DFT results

| Formula | System | Method | Remark | Piezoelectric tensor component e31 [C/m2] | Piezoelectric tensor component e32 [C/m2] | Piezoelectric tensor component e15 [C/m2] | Piezoelectric tensor component e24 [C/m2] |
|---|---|---|---|---|---|---|---|
| polar orthorhombic (Pca21) HfO2 with Ba on 3.12% of the cation sites and Mo on 3.12% of the cation sites | unstressed, one Hf30BaMoO64 special quasi-random structure, single-domain, long axis labelled 1, positive 3 along the polarization relative to the fluorite parent phase | LDA | not checked against measurements | -1.86 | -1.43 | -0.18 | 0.80 |